First-principles data

According to optPBE-vdW, the (112̄0) surface of In₂S₃ (indium sulfide) in R3̄c, #167 (9.9 Å thin film) has a surface formation energy of 0.59 J/m2. At the LDA level, a 2D sheet of SbSeCl in P3m1, #156 (number of layers: 2) (remark: doubtful) shows a valence band maximum below the vacuum level of 5.18 eV. According to r2SCAN, Rb replacing Na in ordered KNaSe₀.₅Te₀.₅ in P4mm, #99 (1/8 substitution) has an energy of substitution of 0.73 eV. At the HISS level, the Ta-Nb-Mo compound Ta₂NbMo₃ in P4/mmm, #123 shows a density of states within about 0.2 eV of the Fermi energy of 0.635 states/eV per atom. At the r2SCAN level, the strontium ruthenium aluminum oxide Sr₂RuAlO₆ in Fm3̄m, #225 (remark: not the ground state) shows a unit-cell parameter a of 7.707 Å. According to PET-OMat-S (machine-learned potential), a neutral Ni-on-La antisite in lanthanum nickel gold arsenide La₂Ni₃AuAs₄ in P4̄m2, #115 (pure-element reservoirs, 30-atom supercell) has a defect formation enthalpy ΔH_f of 4.75 eV. According to r2SCAN, a neutral Cr-on-Ni antisite in NiCr2Te4 in I41/amd (28-atom cell) (remark: doubtful) has a density of states within about 0.4 eV of the Fermi energy of 0.522 states/eV per atom, a DOS spin polarization near E_F of 42.04 %, a net magnetic moment of the simulation cell (spin only) of 24.71 Bohr magnetons and a highest spin magnetic moment among all atomic sites of 3.693 Bohr magnetons. According to N12, neutral C in an interstitial position in Mo-Rh compound MoRh₇ in Fm3̄m, #225 (supercell size: 32 atoms, chemical potential limit: Rh-rich) (remark: doubtful: it includes the strain energy of another functional's geometry) has a defect formation enthalpy ΔH_f of 0.73 eV.